Simulation summary

When a free-standing (1̄01) slab of monoclinic (P21/c) HfO₂ with 8 cation layers (after adsorption of 3 NH₃ per 35 Å² on each of the two surfaces) is calculated with r²SCAN+rVV10 (remark: not checked against measurements), the average Bader charge of surface O_3c is -1.31 e, the average bond length d_avg between surface OH and its 1 coordinating cation is 2.04 angstrom and the mean QTAIM charge of surface OH with 1 nearest-neighbour cation is -0.71 e.